When Cu on Zn's site next to S on O's site in wurtzite ZnO (P63mc) (charge 0, spin 1/2, about Cs symmetry, nucleus: O with 4 Zn at 1.96 to 1.98 Å, 5.33 Å from the atom with the most spin, mean of 2 alike) is calculated with r²SCAN on HSE06 geometries (remark: in a test radical the isotropic part was over 25% off the all-electron value), the isotropic hyperfine parameter a for ¹⁷O is -3.87 MHz and the ¹⁷O dipolar hyperfine coupling T (A∥ = a_iso + 2T) is -1.17 MHz. When the nitrogen–yttrium complex (N_O–Y_Hf) in HZO (Pc, No. 7) (polar orthorhombic phase, Hf and Zr in alternate (001) planes, charge +3, spin 1/2, on the O site with 2 Hf and 1 Zr at a mean 2.11 Å, about C1 symmetry, nucleus: O with 2 Zr at 2.13 to 2.25 Å and 2 Hf at 2.13 to 2.34 Å, 2.53 Å from the atom with the most spin) is calculated with PBEsol on HSE06 geometries, the isotropic hyperfine parameter a for ¹⁷O is -2.55 MHz, the ¹⁷O dipolar hyperfine coupling T (A∥ = a_iso + 2T) is -3.47 MHz, the e²qQ/h for ¹⁷O is -1.29 MHz and the Voronoi atomic spin population ρ is 0.021 electrons. When the silicon–copper complex (Si_Hf–Cuᵢ) in m-hafnium oxide (charge 0, spin 1/2, about C1 symmetry, nucleus: O with 3 Hf at 2.04 to 2.21 Å and 1 Cu at 2.22 Å, 2.22 Å from the atom with the most spin) is calculated with DD-PBE0 on HSE06 geometries, the isotropic hyperfine parameter a for ¹⁷O is -28.7 MHz, the ¹⁷O dipolar hyperfine coupling T (A∥ = a_iso + 2T) is -4.26 MHz, the e²qQ/h for ¹⁷O is -0.52 MHz and the Voronoi atomic spin population ρ is 0.030 electrons. When substitutional technetium on the titanium site (Tc_Ti) in tetragonal strontium titanate (I4/mcm, No. 140) (charge +2, spin 1/2, about C1 symmetry, nucleus: O with 1 Tc at 1.82 Å, 1 Ti at 2.21 Å and 2 Sr at 2.73 Å, 1.82 Å from the atom with the most spin) is calculated with hybrid DFT (HSE06) (remark: some of the distortion may be the host's own), the isotropic hyperfine parameter a for ¹⁷O is 2.84 MHz, the ¹⁷O dipolar hyperfine coupling T (A∥ = a_iso + 2T) is -2.35 MHz, the e²qQ/h for ¹⁷O is -0.96 MHz, the asymmetry parameter η is 0.67, the Voronoi atomic spin population ρ is -0.030 electrons and the site-projected net spin of s character (PAW sphere) is -0.001 electrons. We ran PBEsol on HSE06 geometries on the hafnium–magnesium complex (Hf_Ga–Mg_Ga) in beta-gallium oxide (charge +1, spin 1/2, on the Ga site with 6 O at a mean 2.00 Å and the Ga site with 6 O at a mean 2.00 Å, about C1 symmetry, nucleus: O with 3 Ga at 1.85 to 1.93 Å, 2.75 Å from the atom with the most spin) and found that its isotropic hyperfine parameter a for ¹⁷O is -3.84 MHz, its ¹⁷O dipolar hyperfine coupling T (A∥ = a_iso + 2T) is -10.1 MHz, its e²qQ/h for ¹⁷O is 5.84 MHz and its Voronoi atomic spin population ρ is 0.062 electrons. When interstitial Pt in alpha-Al2O3 (R-3c) (charge +1, spin 1/2, about C1 symmetry, nucleus: O with 4 Al at 1.91 to 2.06 Å and 1 Pt at 2.23 Å, 2.23 Å from the atom with the most spin) is calculated with DD-PBE0 on HSE06 geometries, the isotropic hyperfine parameter a for ¹⁷O is -66.3 MHz, the ¹⁷O dipolar hyperfine coupling T (A∥ = a_iso + 2T) is -13.9 MHz, the e²qQ/h for ¹⁷O is 2.34 MHz and the Voronoi atomic spin population ρ is 0.083 electrons. We ran hybrid DFT (HSE06) on the nitrogen–hydrogen complex (N_O–Hᵢ) in magnesium oxide (charge -1, spin 1/2, about Cs symmetry, nucleus: O with 1 H at 1.92 Å and 6 Mg at 2.04 to 2.25 Å, 1.92 Å from the atom with the most spin) (remark: this charge is never the stable one) and found that its isotropic hyperfine parameter a for ¹⁷O is -88.8 MHz, its ¹⁷O dipolar hyperfine coupling T (A∥ = a_iso + 2T) is -19.1 MHz, its e²qQ/h for ¹⁷O is -0.38 MHz, its asymmetry parameter η is 0.04, its Voronoi atomic spin population ρ is 0.113 electrons and its site-projected net spin of s character (PAW sphere) is 0.011 electrons. We ran hybrid DFT (HSE06) on Nb on Zr's site next to Sc on Zr's site in monoclinic ZrO2 (P21/c) (charge -1, spin 1/2, about C1 symmetry, nucleus: O with 1 Nb at 1.96 Å, 1 Sc at 2.11 Å and 1 Zr at 2.12 Å, 1.96 Å from the atom with the most spin) and found that its isotropic hyperfine parameter a for ¹⁷O is 4.02 MHz, its ¹⁷O dipolar hyperfine coupling T (A∥ = a_iso + 2T) is -4.66 MHz, its e²qQ/h for ¹⁷O is 1.67 MHz, its asymmetry parameter η is 0.41, its Voronoi atomic spin population ρ is 0.027 electrons and its site-projected net spin of s character (PAW sphere) is -0.001 electrons. When the nitrogen–nitrogen complex (N_O–N_O) in anatase (titanium dioxide) (charge +1, spin 1/2, about Cs symmetry, nucleus: O with 3 Ti at 1.92 to 1.99 Å, 2.9 Å from the atom with the most spin, mean of 2 alike) is calculated with hybrid DFT (HSE06) (remark: this charge is never the stable one), the isotropic hyperfine parameter a for ¹⁷O is -2.96 MHz, the ¹⁷O dipolar hyperfine coupling T (A∥ = a_iso + 2T) is -2.58 MHz, the e²qQ/h for ¹⁷O is -1.14 MHz, the asymmetry parameter η is 0.64, the Voronoi atomic spin population ρ is 0.019 electrons and the local p-channel spin population (PAW-sphere projection) is 0.009 electrons. We ran DD-PBE0 on HSE06 geometries on the nitrogen–vacancy complex (N_O–V_O) in zirconium silicate (I4₁/amd, No. 141) (charge +2, spin 1/2, about Cs symmetry, nucleus: O with 1 Si at 1.63 Å and 2 Zr at 2.13 to 2.31 Å, 2.72 Å from the atom with the most spin, mean of 2 alike) and found that its isotropic hyperfine parameter a for ¹⁷O is -12.4 MHz, its ¹⁷O dipolar hyperfine coupling T (A∥ = a_iso + 2T) is -5.15 MHz, its e²qQ/h for ¹⁷O is -2.74 MHz and its Voronoi atomic spin population ρ is 0.029 electrons. We ran PBEsol on HSE06 geometries on the titanium–vacancy complex (Ti_Hf–V_O) in zircon-type hafnium silicate (charge +1, spin 1/2, about Cs symmetry, nucleus: O with 1 Si at 1.62 Å, 1 Ti at 2.02 Å and 1 Hf at 2.20 Å, 2.02 Å from the atom with the most spin) and found that its isotropic hyperfine parameter a for ¹⁷O is 6.58 MHz, its ¹⁷O dipolar hyperfine coupling T (A∥ = a_iso + 2T) is -1.66 MHz and its Voronoi atomic spin population ρ is 0.014 electrons. We ran hybrid DFT (HSE06) on substitutional technetium on the silicon site (Tc_Si) in low quartz (silica) (charge -1, spin 2, about C2 symmetry, nucleus: O with 2 Si at 1.60 to 1.62 Å, 3.54 Å from the atom with the most spin, mean of 2 alike) and found that its isotropic hyperfine parameter a for ¹⁷O is -0.44 MHz, its ¹⁷O dipolar hyperfine coupling T (A∥ = a_iso + 2T) is -0.23 MHz, its e²qQ/h for ¹⁷O is -5.71 MHz, its asymmetry parameter η is 0.06, its Voronoi atomic spin population ρ is 0.003 electrons and its local p-channel spin population (PAW-sphere projection) is 0.001 electrons. We ran DD-PBE0 on HSE06 geometries on the hydrogen–hydrogen complex (Hᵢ–Hᵢ) in cubic yttrium oxide (charge +1, spin 1/2, about C1 symmetry, nucleus: O with 4 Y at 2.26 to 2.32 Å and 1 H at 2.43 Å, 2.43 Å from the atom with the most spin) (remark: this charge is never the stable one) and found that its isotropic hyperfine parameter a for ¹⁷O is -18.0 MHz, its ¹⁷O dipolar hyperfine coupling T (A∥ = a_iso + 2T) is -11.6 MHz, its e²qQ/h for ¹⁷O is -1.26 MHz and its Voronoi atomic spin population ρ is 0.066 electrons. We ran DD-PBE0 on HSE06 geometries on the cadmium–oxygen complex (Cd_Ga–O_P) in gallium phosphide (charge -1, spin 1/2, about C3v symmetry, nucleus: O with 3 Ga at 2.05 Å and 1 Cd at 2.43 Å, part of the defect, 2.05 Å from the atom with the most spin) (remark: this charge is never the stable one; probably depends on the cell's size) and found that its isotropic hyperfine parameter a for ¹⁷O is -386 MHz, its ¹⁷O dipolar hyperfine coupling T (A∥ = a_iso + 2T) is -1.11 MHz, its e²qQ/h for ¹⁷O is 3.74 MHz and its Voronoi atomic spin population ρ is 0.085 electrons. When the nitrogen–vacancy complex (N_O–V_La) in hexagonal lanthanum oxide (P3̄m1, No. 164) (charge -3, spin 1/2, on the O site with 6 La at a mean 2.73 Å, about C1 symmetry, nucleus: O with 4 La at 2.36 to 2.44 Å, 4.72 Å from the atom with the most spin) is calculated with DD-PBE0 on HSE06 geometries, the isotropic hyperfine parameter a for ¹⁷O is -9.52 MHz, the ¹⁷O dipolar hyperfine coupling T (A∥ = a_iso + 2T) is -3.37 MHz, the e²qQ/h for ¹⁷O is -0.36 MHz and the Voronoi atomic spin population ρ is 0.020 electrons. When substitutional molybdenum on the germanium site (Mo_Ge) in rutile germanium dioxide (P4₂/mnm, No. 136) (charge 0, spin 1, about D2h symmetry, nucleus: O with 3 Ge at 1.88 to 1.91 Å, 3.93 Å from the atom with the most spin, mean of 8 alike) is calculated with DD-PBE0 on HSE06 geometries, the isotropic hyperfine parameter a for ¹⁷O is -0.91 MHz, the ¹⁷O dipolar hyperfine coupling T (A∥ = a_iso + 2T) is -0.22 MHz, the e²qQ/h for ¹⁷O is 7.98 MHz and the Voronoi atomic spin population ρ is 0.001 electrons.